La2O3-ZrO2 glass (molar ratio 37.9:62.1) | DFT-r2SCAN (remark: a learned potential made the glass) | static dielectric constant 25.7
SiO2-doped GeO2 glass (8 mol% SiO2) | DFT-r2SCAN (remark: a learned potential made the glass) | static dielectric constant 5.39
amorphous Mg50Hf35Al15 oxide | DFT-r2SCAN (remark: a learned potential made the glass) | static dielectric constant 14.8
Y2O3-ZrO2-Nb2O5-TiO2 glass (molar ratio 42.3:27.7:11.5:18.5) | DFT-r2SCAN (remark: a learned potential made the glass) | static dielectric constant 21.9
Y2O3-TiO2 glass (molar ratio 66.7:33.3) | DFT-r2SCAN (remark: a learned potential made the glass) | static dielectric constant 21.8
SnO2-In2O3-Ga2O3 glass (19.7 mol% In2O3 and 16.3 mol% Ga2O3, balance SnO2) | DFT-r2SCAN (remark: a learned potential made the glass) | static dielectric constant 14.2
Al2O3-SrO-SiO2 glass (molar ratio 25.8:40.3:34) | DFT-r2SCAN (remark: a learned potential made the glass) | static dielectric constant 8.22
HfO2-SiO2 glass (molar ratio 73:27) | DFT-r2SCAN (remark: a learned potential made the glass) | static dielectric constant 14.1
Sb50Se50 glass | DFT-r2SCAN (remark: a learned potential made the glass) | static dielectric constant 27.4
S48Se32Sb20 glass | DFT-r2SCAN (remark: a learned potential made the glass) | static dielectric constant 13.6
Hf0.82Zr0.18O1.5N0.33 glass | DFT-r2SCAN (remark: a learned potential made the glass) | static dielectric constant 20.3
amorphous As19Ge17Se59S5 | DFT-r2SCAN (remark: a learned potential made the glass) | static dielectric constant 8.90
Si0.81Mg0.19O0.3N1.01 glass | DFT-r2SCAN (remark: a learned potential made the glass) | static dielectric constant 8.37
HfO2-La2O3-TiO2 glass (molar ratio 81.6:11.7:6.7) | DFT-r2SCAN (remark: a learned potential made the glass) | static dielectric constant 19.9
In2O3-ZnO glass (46.2 mol% ZnO, balance In2O3) | DFT-r2SCAN (remark: a learned potential made the glass) | static dielectric constant 15.7
Se56Ge44 glass | DFT-r2SCAN (remark: a learned potential made the glass) | static dielectric constant 16.3